B2 WMo, under biaxial strain of +1.5% in the (001) plane; PET-MAD-S 1.6 (machine-learned potential); strain-induced change in total energy 8.051 meV per atom; mean in-plane normal stress in the tension-positive convention 5.572 GPa
Mg6S3Te2Se (P31m, #157), under biaxial strain of +0.5% in the (0001) plane; PBE; strain-induced change in total energy 0.315 meV per atom; mean in-plane normal stress in the tension-positive convention 0.369 GPa
GaFeO3 (R-3), -4.5% uniaxial strain along [1-100]; PET-OMat-S (machine-learned potential); strain-induced change in total energy 17.16 meV per atom; axial stress under uniaxial loading (tensile positive) -12.04 GPa
Ge3Si2C (Cm), +1.5% shear strain between [001] and [010]; PET-OMAD-S (machine-learned potential); strain-induced change in total energy 0.540 meV per atom; shearing stress (τ) 0.620 GPa
cubic Laves phase YAl2, +1% (001) biaxial strain, out-of-plane dimension fixed; PET-MAD-S 1.6 (machine-learned potential); strain-induced change in total energy 2.270 meV per atom; mean in-plane normal stress in the tension-positive convention 1.782 GPa
In2Ga3AlAs6 (P1), -1.2% biaxial strain in the (001) plane; PET-OMAD-S (machine-learned potential); strain-induced change in total energy 3.088 meV per atom; mean in-plane normal stress in the tension-positive convention -1.686 GPa
CaCu5 (P6/mmm, #191), under biaxial strain of +1.5% in the (0001) plane; r2SCAN (remark: doubtful); strain-induced change in total energy 1.868 meV per atom
BeO (P42/mnm, #136), under biaxial strain of -1% in the (001) plane; r2SCAN; strain-induced change in total energy 2.026 meV per atom; mean in-plane normal stress in the tension-positive convention -4.505 GPa
SiC (P3m1, #156), sheared by +2.25% between the [0001] and [1-100] axes; GFN1-xTB (tight binding); strain-induced change in total energy 2.069 meV per atom; shearing stress (τ) 2.606 GPa
SnP2S6, free-standing 2D crystal, in-plane ε_xx = ε_yy = +4%; PBE; strain-induced change in total energy 15.19 meV per atom; avg. in-plane σ_2D (tension > 0) 1.638 N/m
Cs2Tl2I3Cl3 (R3m, #160), under biaxial strain of -0.5% in the (0001) plane; SevenNet-l3i5 (machine-learned potential); strain-induced change in total energy 0.124 meV per atom; mean in-plane normal stress in the tension-positive convention -0.086 GPa
GaAl7As4Sb4 (Cm, #8), under biaxial strain of +3% in the (100) plane; PET-MAD-S 1.6 (machine-learned potential); strain-induced change in total energy 18.68 meV per atom; mean in-plane normal stress in the tension-positive convention 3.693 GPa
MgSnAs2 (R3m, #160), +1.5% uniaxial strain parallel to [11-20]; PBE; strain-induced change in total energy 1.276 meV per atom; axial stress under uniaxial loading (tensile positive) 0.758 GPa
Ba2SrTi3O9 (Cm), +1.5% biaxial strain in the (001) plane; SevenNet-l3i5 (machine-learned potential); strain-induced change in total energy 1.968 meV per atom; mean in-plane normal stress in the tension-positive convention 1.582 GPa
Bi2Te3 (R-3m), +1% biaxial strain in the (0001) plane; PBE+D3(BJ); strain-induced change in total energy 1.126 meV per atom; mean in-plane normal stress in the tension-positive convention 0.613 GPa
Hg5Se4Te (I-4m2, #119), +2% uniaxial strain parallel to [001]; MACE-MPA-0 (machine-learned potential); strain-induced change in total energy 0.780 meV per atom; axial stress under uniaxial loading (tensile positive) 0.402 GPa
ZrNCl, sheet, +0.75% uniaxial strain in its plane, at right angles to a shortest lattice vector; r2SCAN; strain-induced change in total energy 0.383 meV per atom; in-plane uniaxial stress (+ tensile, − compressive) 0.967 N/m
GaAlP2 (P-4m2, #115), under biaxial strain of +1.2% in the (110) plane; rSCAN; strain-induced change in total energy 2.565 meV per atom; mean in-plane normal stress in the tension-positive convention 1.692 GPa
TiIn3O6 (R3, #146), +3.6% strain along the [11-20] axis, no transverse cell relaxation; SevenNet-l3i5 (machine-learned potential); strain-induced change in total energy 10.87 meV per atom; axial stress under uniaxial loading (tensile positive) 7.289 GPa
rutile TiO2, under biaxial strain of +0.5% in the (001) plane; LDA; strain-induced change in total energy 0.628 meV per atom; mean in-plane normal stress in the tension-positive convention 1.986 GPa
Al3InP4 (P-43m, #215), +1% (001) biaxial strain, out-of-plane dimension fixed; SevenNet-l3i5 (machine-learned potential); strain-induced change in total energy 2.253 meV per atom; mean in-plane normal stress in the tension-positive convention 1.593 GPa
SnGeSTe (R3m), -2.4% biaxial strain in the (0001) plane; rev-vdW-DF2; strain-induced change in total energy 7.756 meV per atom; mean in-plane normal stress in the tension-positive convention -1.903 GPa
Hf2ZrTiN4 (C2/m), +4.5% shear strain between [001] and [010]; SevenNet-0 (machine-learned potential); strain-induced change in total energy 7.974 meV per atom; shearing stress (τ) 5.018 GPa
CoNiTi2O6 (R3, #146), +3.6% strain along the [0001] axis, no transverse cell relaxation; rigid-ion Morse (force field) (remark: not the ground state); strain-induced change in total energy 10.70 meV per atom; axial stress under uniaxial loading (tensile positive) 8.729 GPa